| compound | symmetry | system | method | remark | result |
|---|---|---|---|---|---|
| YAl3N4 | Cm | Cu on Y's site, an ordered alloy | r2SCAN with HSE06 band edges | less sure for a partly filled d or f shell; the host's gap may be too narrow; this method missed its lab check | (2+/0) charge transition level above the VBM 0.85 eV; (2+/0) charge transition level below the CBM 2.86 eV; (0/-) charge transition level above the VBM 1.80 eV; (0/-) charge transition level below the CBM 1.91 eV; (-/2-) charge transition level above the VBM 2.95 eV; (-/2-) charge transition level below the CBM 0.76 eV |
| single Co adatom on 4H-SiC(0001), with one H on each top Si atom | - | including any reaction with the surface | HSE06+D3(BJ)//r2SCAN+rVV10 | the same calculation in r2SCAN+rVV10 missed its lab check; it reacts with the surface, and a lower structure may well be missing | binding energy relative to the free atom (positive = bound) 1.58 eV |
| atomic F adsorbed on α-cristobalite SiO2(101) with 4.9 NH2 per nm² | - | coverage 0.61 per nm² | r2SCAN+rVV10 | not checked against measurements; the surface is metastable, as it has a lower form; at best metastable, as a reacted form is lower in r2SCAN+rVV10 | ΔE_ads (negative means binding) -1.80 eV; ΔE_ads relative to ½ F2(g) -0.93 eV |
| platinum (Pt) | No. 225 | substitutional In | DFT-PBEsol | this method missed its lab check | relaxation volume ΔV_rel 3.5 Å3; biaxial strain coefficient of the formation energy, (111) plane, tensile strain positive -49 meV/%; slope of defect formation energy vs. axial tensile strain, uniaxial stress in the [100] direction -11 meV/% |
| OH-terminated amorphous TiO2 (4.1 OH nm⁻²) | - | reaction O-H* + TiCl4 → O-TiCl3* + HCl at a full inhibitor layer of aniline (bound by aniline + OH* → C6H6N* + H2O; 2.7 per nm²), 1.46 nm² cell, gas at 10 Pa | transition-state theory on optB88-vdW//r2SCAN+rVV10 | not checked against measurements; one patch of a glass that a learned potential made; with estimated vibrations | activation energy for reaction out of the adsorbed state from the Arrhenius equation at 250 °C 0.71 eV; log10 of the forward rate constant from the adsorbed state (s⁻¹) at 250 °C 6.2; E_a for desorption of the gaseous product (Arrhenius, 250 °C) 0.29 eV; log10 of the desorption rate constant of the gaseous product in s⁻¹ at 250 °C 12.4; log10 of the reaction probability at 250 °C 0.0 |
| an O vacancy holding one H in amorphous InGaZnO4 | - | mean over sites | HISS | a learned potential made the glass; not checked against measurements; in r2SCAN it would probably ionise first at some sites | easiest single-hop barrier for conversion of metal-bound hydrogen to hydroxyl, charge state +1 1.55 eV; lowest E_m for one H jump from metal to metal, charge +1 1.99 eV |
| amorphous In-Ga-Zn oxide (In:Ga:Zn = 4:1:1) | - | In atom (with a share of the trapped electrons; neighbours O at 2.14, 2.23 and 2.27 Å; nearest metal In at 2.88 Å; 3.55 Å from the defect) at interstitial H (charge -1; as a hydroxyl; nearest metals Zn at 2.2 Å, In at 2.4 Å, In at 2.6 Å, Ga at 2.7 Å and Zn at 3.2 Å) | LAK on r2SCAN geometries | such values missed their lab check, which had only other elements; a learned potential made the glass; the structure isn't a minimum in HSE06; metals trap two of the electrons, and in HSE06 such forms are almost never as stable as charge +1; includes a lasting rearrangement of the glass | QCC C_Q for In-115 -273 MHz; quadrupolar asymmetry 0.49 |
| the gas-phase dissociation GeCl4(NHMe2)⁺ (in loosely held pieces) → GeCl3(NHMe2) + Cl⁺ | - | - | ωB97M-V//ωB97X-D3(BJ) | not checked against measurements | E_diss at 0 K 8.10 eV |
| a-In–Ga–Zn–O with cation ratio In:Ga:Zn = 2:2:1 | - | Ga atom (bonded to 4 O; 3.89 Å from the defect) at interstitial H (charge -1; as a hydroxyl; nearest metals Zn at 2.4 Å, Zn at 2.5 Å, In at 2.8 Å, In at 2.9 Å and In at 2.9 Å) | DFT (r2SCAN) | such values missed their lab check; a learned potential made the glass; metals trap two of the electrons, and in HSE06 such forms are almost never as stable as charge +1; includes a lasting rearrangement of the glass | ⁷¹Ga C_Q 22.3 MHz; quadrupolar asymmetry 0.77 |
| reaction Ir(C2H4)2(acac)* + O* → Ir(CH3C(O)CC(CH3)O)(C2H4)2* + OH* on Ir(111) | - | acac: acetylacetonate | harmonic transition-state theory on optB88-vdW//rev-vdW-DF2 | the same calculation in rev-vdW-DF2 missed its lab check on barriers; the barrier may be too low, as DFT didn't follow the whole path | log10 of the forward rate coefficient in s⁻¹ per surface site at 200 °C, for unit coverages of the reactants -0.8; log10 of the forward rate coefficient in s⁻¹ per surface site at 300 °C, for unit coverages of the reactants 1.7; log10 of the forward rate coefficient in s⁻¹ per surface site at 400 °C, for unit coverages of the reactants 3.5; log10(k_rev/s⁻¹) at 300 °C, per site at unit coverages 0.0 |
| the gas-phase dissociative electron attachment e⁻ + RhCp(PH3) → Rh(PH3)⁻ + Cp | - | - | B2GP-PLYP-D3(BJ)//ωB97X-D3(BJ) | not checked against measurements; a ground state's spin is unsure | 0 K thermochemical threshold energy 2.60 eV |
| gaseous Mo(NtBu)(OH)⁺ | - | cation of: (tert-butylimido)(hydroxo)molybdenum | ωB97M-V//ωB97X-D3(BJ) | - | ground-state 2S + 1 value 3 |
| the reaction BN(CH3)2* → N(CH3)2* + B* on Mo(321) | - | - | rev-vdW-DF2 | not checked against measurements | ΔE of reaction with adsorbates at infinite separation 0.11 eV |
| gas-phase reaction GeF3Cl → GeF2Cl + F | - | - | a collision-limit estimate on ωB97M-V//PBE0-D3(BJ) | not checked against measurements | log10 of the upper limit to the high-pressure-limit rate constant (s⁻¹) at 200 °C -37.7; log10 of the upper limit to the high-pressure-limit rate constant (s⁻¹) at 300 °C -28.0; log10 of the upper limit to the high-pressure-limit rate constant (s⁻¹) at 400 °C -21.2 |
| zirconium dioxide (ZrO2) | No. 29 | substitutional Be on the Zr site, with the pure elements as reservoirs | r2SCAN with HSE06 band edges | not checked against measurements | midgap formation energy 5.72 eV; energetically most favorable charge state, Fermi level halfway between VBM and CBM -2 e |
| titanium aluminide (TiAl) | No. 123 | suspended 0.85 nm diameter [100]-oriented nanowire, indices of the four-atom cell, 14 atoms per repeat, as Al7Ti7, 300 K, current along the wire, by projection on atomic spheres | DFT (r2SCAN) | magnetic here, unlike the bulk, perhaps spuriously | relative contribution of under-coordinated atoms to the ballistic conductance 84.0 % |
| clean Si0.75Ge0.25(001)-2×1 | - | band of the Si-H stretch of SiH bonded to two Cl and Si (one mode per cell) at the reacting site after the step SiH2Cl2(g) → SiHCl2* + H* (at the two atoms of one dimer (bare Si and bare Si)), 2.4 nm² cell | r2SCAN+rVV10 | the product may have lower forms | mean bond distance of the stretching bonds 1.481 Å; bond-parallel Cartesian force constant k_∥ between the two bonded atoms 17.0 eV/Å² |
| first intermediate in the aqueous oxidation of the Si-Ge bond of SiH2(OH)-GeH3 (a cluster model of SiGe) by H2O2 | - | 3 further explicit waters, etchant at 1 mol/L, multistep oxidation; at this point: adduct | ωB97M-V/SMD//B3LYP-D4 | - | Si-Ge Wiberg bond order (bond to the leaving group) 0.86; IAO atomic charge at the Si centre 0.98 e; q_IAO(leaving Ge) 0.11 e |
| erbium-doped zinc blende GaN, 4.17 at.% on the cation sublattice | - | stress-free, one quasi-random Ga46Er2N48 cell | r2SCAN+rVV10 | - | cell volume per cation 23.06 Å3 |
| bare α-Al2O3(0001) | - | surface O atom (bonded to 3 Al, and to Nb of the adsorbate; 0.1 Å below the adsorbate-free surface's top heavy atom; O-Al 1.81 to 1.99 Å, O-adsorbate Nb 2.23 Å) beside reacted NbCl5 (split into Cl4Nb (on Al and O) and Cl (on Al)), coverage 0.73 per nm² | HSE06 ΔSCF on r2SCAN+rVV10 geometries | its lab check passed, but had no case like this; other products may be lower | BE(O 1s) relative to E_vac of the surface prior to adsorption (single-line experimental calibration) 536.20 eV; O 1s binding energy shift relative to the substrate peak 0.96 eV |
| tungsten disilicide (WSi2) | No. 139 | unsupported (110) film with a thickness of 0.68 nm, made, 3 atomic layers, with 5.6 O atoms/nm² adsorbed in an ordered layer on the top face, 300 K, current along [1-10] | DFT (r2SCAN) | not checked against measurements | conductance per unit width in the ballistic limit 6.07 G₀/nm; ballistic conductance per unit area 0.689 ×10¹⁵ S/m²; area-normalized ballistic conductance relative to bulk 5.26; fraction of bulk conductivity at the same constant scattering time 2.55; ballistic conductance ratio G/G_clean (same crystallographic direction) 0.867 |
| reaction cyclo[CCHCHCHCH]* → CHCHCHCHC* on Si-terminated tetragonal MoSi2(112) | - | - | harmonic transition-state theory on rev-vdW-DF2 | this method missed its lab check on barriers; the barrier may be too low, as DFT didn't follow the whole path | log10(k_f/s⁻¹) at 200 °C 4.7; log10(k_f/s⁻¹) at 300 °C 6.2; log10(k_f/s⁻¹) at 400 °C 7.2 |
| IrAl | Pm-3m | interstitial F | LAK + defect scattering theory | not checked against measurements; may not be converged with the cell's size; spin-orbit coupling would change it | Δρ_0/c in the dilute limit 17.9 μΩ cm per at.% |
| bare W(110) | - | bis(tert-butylimido)bis(dimethylamido)molybdenum adsorbed on a full inhibitor layer of butylphosphonic acid (bound by BuPO3H2 → PC4H10O3* + ½ H2; 5.4 per nm²), 1.48 nm² cell | r2SCAN+rVV10 | not checked against measurements; the reference layer relaxed to a lower form | molecular adsorption energy, E(surface + molecule) − E(surface) − E(molecule) -0.72 eV |
| surface reaction AlH(CH3)2I(ads) + TaI4(ads) → Al(CH3)2I(ads) + TaHI4(ads) on Al-terminated Al3Ta(110) | - | - | optB88-vdW//rev-vdW-DF2 | this method puts whole depositions too far uphill | ΔE of reaction with adsorbates at infinite separation 0.00 eV |
| an adlayer of atomic N on Co/Si-terminated CoSi2(110) | - | 1.21 nm² cell | RPBE//rev-vdW-DF2 | not checked against measurements | average formation energy per adsorbate with respect to N2 gas, 0.8 adsorbates/nm² 0.13 eV |
| elementary step NH3* + * → NH2* + H* on Ni(111) | - | - | optB88-vdW//rev-vdW-DF2 | the same calculation in rev-vdW-DF2 missed its lab check | transition-state energy relative to the adsorbed reactant 1.32 eV; transition-state energy referenced to the vapor-phase reactant 0.33 eV |
| Pca2₁ ZrO2 with 3.12% Sr on cation sites, compensated by vacancies on 1.56% of O sites | - | clamped to the polar phase's (111) plane at 0% biaxial strain, in its own lowest orientation, one quasi-random Zr31SrO63 cell | HSE06 on r2SCAN+rVV10 geometries | not checked against measurements | highest occupied level relative to that of the polar Pca2_1 film, aligned at the anions 0.00 eV; CBM relative to the polar Pca21 film's CBM, anion-aligned 0.00 eV |
| hydroxylated (-111) face of monoclinic-phase HfO2 bearing 2.3 terminal and 2.3 bridging OH groups per square nanometer | - | surface Hf atom (bonded to 6 O, and to Cl of the adsorbate; 1.9 Å below the adsorbate-free surface's top heavy atom; one of 2 alike) beside intact adsorbed MoOCl4, coverage 0.76 per nm² | r2SCAN ΔSCF on r2SCAN+rVV10 geometries | its lab check passed, but had no case like this; partly dissociated, with a bond stretched by over 18%; its calibration, in a metal, may not carry over; a bond of the surface opens; less sure for a transition metal in a compound | BE(Hf 4f7/2) relative to E_vac of the surface prior to adsorption (single-line experimental calibration) 21.26 eV |
| Sc substituting for Al paired with O substituting for N at the 180° domain wall on (10-10) in wurtzite AlN | - | the zigzag inversion boundary IDB*, charge +1, defect at (0.333, 0.667, 0) and (-0.333, 0.333, 0) of the non-polar parent's cell, one defect per 185 Å² of wall, wall moving held flat | HSE06 on r2SCAN+rVV10 geometries | not checked against measurements | activation energy for motion of an equal area of pristine domain wall 5.947 eV |
| nickel–ligand bond scission Ni(CH3N(CH2)CH2CH2N(CH3)CH3)* → Ni* + CH3N(CH2)CH2CH2N(CH3)CH3* on Al/Ni-terminated NiAl(110) | - | - | RPBE//rev-vdW-DF2 | the saddle has no imaginary mode on a rigid slab; DFT didn't follow the whole path | transition-state energy relative to the adsorbed reactant 1.12 eV |
| gas-phase dissociation TeEtF⁺ → TeF + C2H5⁺ | - | - | ωB97M-V//ωB97X-D3(BJ) | not checked against measurements | E_diss at 0 K 1.88 eV |